Task: estimate the HSE06 result for ScY4La4(100) (I4/mmm) (10.6 Å film) (remark: doubtful: it includes the strain energy of another functional's geometry).
Answer: surface energy σ 0.97 J/m2

Q: What does HSE06 give for HfTiS4 (P21)?
A: The atomic volume is 18.7 Å³/atom.

Q: What does BEEF-vdW give for the point defect Sn_Al (next to 9 Al and 3 Zn) in Al6Zn2Ag3 (R-3m) (1 in 24) (remark: doubtful: it includes the strain energy of another functional's geometry)?
A: The substitution energy E_sub is 0.78 eV.

Task: estimate the vdW-DF3-opt1 result for InAgScY (F-43m).
Answer: N(E) within ~0.4 eV of E_F 0.880 states/eV per atom

Q: What does r2SCAN+SOC give for a (001) film of ScAs (about 14 Å thick, with Ti for the outermost Sc)?
A: The N(E) within ~0.2 eV of E_F is 0.604 states/eV per atom.

Q: What does LDA give for a (0001) surface slab of Sn3Cu2 (about 13 Å thick)?
A: The WF is 4.36 eV.

Task: estimate the PBEsol result for the point defect v_Os (q = 0) in Os3UB2 (P6/mmm) (36-atom cell).
Answer: avg. 1NN radial relaxation around the defect (+ outward, − inward) -0.163 Å and maximum displacement of a host atom from its unrelaxed position 0.215 Å

Task: estimate the PBEsol result for the (11-20) surface of Ni2In2Bi (P3m1) (8.8 Å film).
Answer: surface energy σ 0.74 J/m2